Calculated properties

According to DFT (r2SCAN), a Zn atom (bonded to 4 O at 1.97 to 2.20 Å) in amorphous gallium zinc oxide with an atomic Ga:Zn ratio of 1:1 (non-defective cell, melt-quench realization 7) (remark: such values missed their lab check; a learned potential made the glass) has a quadrupole coupling C_Q of ⁶⁷Zn of 36.1 MHz and a field-gradient asymmetry η of 0.26.

At the transition-state theory on HSE06-D3(BJ)//r²SCAN+rVV10 with a ωB97M-V cluster correction level, the etch step (*O)3Si(NH2) + HF(g) → (*O)3SiF + NH3(g) (HF replacing NH2, with a neighbouring group of the surface as the proton's relay) on α-cristobalite SiO2(101) with 4.9 NH2 per nm² (1.63 nm² cell) (remark: r2SCAN+rVV10 missed its lab check on barriers; the surface is metastable, as it has a lower form) shows a log10 of the rate of crossing the barrier in s⁻¹ (from the gas at 1 Torr, per free site, 25 °C) of -11.0, a log10 of the rate of crossing the barrier in s⁻¹ (from the gas at 1 Torr, per free site, 250 °C) of -5.8, a log10 of the rate of crossing the barrier in s⁻¹ (from the gas at 1 Torr, per free site, 600 °C) of -3.1, a log10 of the rate constant of crossing the barrier in s⁻¹ (from the adsorbed state, 25 °C) of -9.9, a log10 of the rate constant of crossing the barrier in s⁻¹ (from the adsorbed state, 250 °C) of -0.7 and a log10 of the rate constant of crossing the barrier in s⁻¹ (from the adsorbed state, 600 °C) of 4.1.

At the r²SCAN ΔSCF on HSE06 geometries level, an O atom (bonded to 1 Si at 1.64 Å, 1 Hf at 2.21 Å and 1 Zr at 2.21 Å; 4.5 Å from the defect's centre; 0.9 Å into the amorphous Hf0.5Zr0.5O2 from the interface) at an O vacancy (charge 0; 3.1 Å into the amorphous SiO2 from the interface) in a stack of amorphous Hf0.5Zr0.5O2 on amorphous SiO2 (remark: atoms' shifts narrowly missed their lab check; one small model of the interface) shows a core-level O 1s binding-energy shift (relative to the mean line inside the amorphous Hf0.5Zr0.5O2 without the defect) of 0.92 eV.

At the binary-encounter-Bethe (BEB) theory on G0W0 levels//ωB97X-D3(BJ) level, gaseous SnCl2(NCMe) (name: (acetonitrile)dichlorotin) (remark: not checked against measurements) shows a total electron-impact ionization cross section at 70 eV of 17.7 Å², a total electron-impact ionization cross section at 100 eV of 16.9 Å², a total electron-impact ionization cross section at 200 eV of 12.9 Å², a total electron-impact ionization cross section at 500 eV of 7.38 Å² and a total electron-impact ionization cross section at 1000 eV of 4.42 Å².

According to HSE06 on r²SCAN geometries, an O atom (bonded to 3 Ga at 1.84 to 2.07 Å) in Ga2O3 in the amorphous phase (non-defective cell, melt-quench realization 7) (remark: such values missed their lab check; a learned potential made the glass) has a quadrupole coupling C_Q of ¹⁷O of 5.63 MHz.

At the DFT (r2SCAN) level, an O atom (bonded to 3 In and 1 Zn at 2.04 to 2.22 Å) in a-InGaZnO (In:Ga:Zn = 2:1:1) (non-defective cell, melt-quench realization 8) (remark: such values missed their lab check; a learned potential made the glass) shows a quadrupole coupling C_Q of ¹⁷O of 1.94 MHz and a field-gradient asymmetry η of 0.49.

According to HSE06 on r²SCAN geometries, an In atom (bonded to 6 O at 2.10 to 2.40 Å) in amorphous indium zinc oxide with an atomic In:Zn ratio of 2:1 (non-defective cell, melt-quench realization 5) (remark: such values missed their lab check, which had only other elements; a learned potential made the glass) has a quadrupole coupling C_Q of ¹¹⁵In of 122 MHz.

According to DFT (r2SCAN), a Zn atom (bonded to 4 O; 2.45 Å from the defect) at an O vacancy with one H 4.3 Å away (charge +1; as H on metal; the missing O was bonded to 3 Ga and 1 Zn; the metals nearest to the vacant site are Ga at 2.1 Å, Zn at 2.2 Å, Ga at 2.4 Å, Ga at 2.5 Å and Ga at 3.1 Å) in reduced-density amorphous InGaZnO4 (ρ = 5.53 g cm⁻³) (remark: such values missed their lab check; a learned potential made the glass; the structure isn't a minimum in HSE06) has a quadrupole coupling C_Q of ⁶⁷Zn of 20.4 MHz and a field-gradient asymmetry η of 0.26.

According to r²SCAN molecular dynamics, the recoil ejection of HfF2 from the surface of fluorinated monoclinic HfO2(-111), with 18.3 F per nm², then modified (O replaced by 2 F: 2.3 per nm²) (kick along the outward normal to the group HfF2 as a whole, which has 5 Hf-F bonds to the surface and whose Hf lies 1.52 Å below the highest atom, 1.31 nm² cell at 0 K, one trajectory after a recoil of 10.04 eV, the departing fragment being the kicked atoms with any ligands that hung on them, less any that have broken away) (remark: may be off, as the trajectory didn't conserve energy well) has a kinetic energy of the departing fragment along the normal (at 20.04 fs) of 8.55 eV, a kinetic energy of the departing fragment along the normal (at 38.04 fs) of 6.44 eV, a kinetic energy of the departing fragment along the normal (at 59.04 fs) of 4.24 eV, a kinetic energy of the departing fragment along the normal (at 89.04 fs) of 2.17 eV, a kinetic energy of the departing fragment along the normal (at 130.93 fs) of 1.91 eV and a kinetic energy of the departing fragment along the normal (at 177.77 fs) of 1.34 eV.

According to r²SCAN on HSE06 geometries, Ru on Zr's site in monoclinic ZrO2 in P21/c (charge +1, spin 3/2, about C1 symmetry, nucleus: Zr with 7 O at 2.05 to 2.33 Å, 3.37 Å from the atom with the most spin) (remark: hardly checked against measurements for such a metal; the isotropic part is numerically unsure by about 3 MHz; the isotropic part lacks core polarization; in a test radical the isotropic part was over 25% off the all-electron value) has an isotropic ⁹¹Zr hyperfine coupling a of -4.37 MHz.

At the hybrid DFT (HSE06) level, Al on Si's site near the interface of nitrided SiO2 on the polar faces of 4H-SiC (0.5 Å into 4H-SiC from interface 1, Si face (0001) of 4H-SiC against nitrided SiO2) (remark: one site in one model; shallow levels aren't counted) shows a stable charge with the Fermi level at the VBM of 4H-SiC of 0.00 e and a stable charge with the Fermi level at the CBM of 4H-SiC of -1 e.

At the DFT (r2SCAN) level, an O atom (bonded to 3 Ga; 3.28 Å from the defect) at interstitial H (charge -1; as a hydroxyl; nearest metals Ga at 2.3 Å, Ga at 2.6 Å, In at 2.7 Å, Ga at 2.8 Å and Ga at 3.1 Å) in amorphous indium gallium oxide with an atomic In:Ga ratio of 1:5 (remark: not checked against measurements; a learned potential made the glass; metals trap two of the electrons, and in HSE06 such forms are almost never as stable as charge +1; without the cell's charged background, about 0.2 eV higher per unit of positive charge; with the core hole its sign may differ) shows an initial-state O 1s binding-energy shift (relative to its element's mean in the defect-free film) of 0.34 eV and an initial-state O 1s binding-energy shift (relative to the same atom without the defect) of 0.26 eV.